DFT results

formula & space group & theory & result \\
\hline
K2Tl3GaBr6 & C2/m, monoclinic & r2SCAN+rVV10 & Ga 4s-band center vs. VBM (occupied states) -3.08 eV; n(Ga 4p) per atom summed over filled states 0.9; n(Br 4p) per atom summed over filled states 5.5; Br 4p-band center vs. VBM (occupied states) -2.07 eV \\
MnAl2SeS3 & P1, triclinic & DFT-r2SCAN & S 3p-band center vs. VBM (occupied states) -2.57 eV \\
AgSbS3 & R-3, rhombohedral & r2SCAN+rVV10 & S 3p-band center vs. VBM (occupied states) -2.52 eV \\
Ba2SrPbS4 & Imma, orthorhombic & r2SCAN+rVV10 & S 3p-band center vs. VBM (occupied states) -1.36 eV \\
MgCdSi2As4 & I-4, tetragonal & DFT-r2SCAN & As 4p-band center vs. VBM (occupied states) -2.52 eV \\
HgPSe2S & P-1 & r2SCAN+rVV10 & S 3p-band center vs. VBM (occupied states) -2.42 eV \\
AgAlCr4S8 & F-43m, cubic & DFT-r2SCAN & S 3p-band center vs. VBM (occupied states) -3.09 eV \\
Cs3ScAs2 & Ibam, orthorhombic & r2SCAN+rVV10 & As 4p-band center vs. VBM (occupied states) -1.10 eV \\
KY3Ag2Se6 & C2/m, monoclinic & r2SCAN+rVV10 & Se 4p-band center vs. VBM (occupied states) -2.11 eV \\
CdGeAsP & Cc, monoclinic & DFT-r2SCAN & As 4s-band center vs. VBM (occupied states) -10.80 eV; n(As 4p) per atom summed over filled states 3.9; As 4p-band center vs. VBM (occupied states) -2.67 eV; n(P 3p) per atom summed over filled states 4.0; P 3p-band center vs. VBM (occupied states) -3.02 eV \\
Cs4Bi2S5 & Cm, monoclinic & r2SCAN+rVV10 & S 3p-band center vs. VBM (occupied states) -1.11 eV \\
Y2ScInS6 & R3 & DFT-r2SCAN & S 3p-band center vs. VBM (occupied states) -1.70 eV \\